According to DFT (r2SCAN), Sc₂FePdC (P4/mmm) has a computed band gap of 0.00 eV.

At the r²SCAN+rVV10 level, Cs₂SeBr₆ (Fm3̄m) shows a mean electron mass of 0.42 electron masses.

At the DFT (r2SCAN) level, TbPt₂Sn (P6₃/mmc) shows a colour CIELAB (L*) of 71, a colour CIELAB (a*) of 8, a colour CIELAB (b*) of 9 and a colour CIELAB (C*) of 12.

At the DFT (r2SCAN) level, K₄Ru₂OF₁₀ (I4/mmm) shows an energy above hull of 21 meV/atom, a cohesive energy of 4.12 eV/atom and a density of 3.38 g/cm³.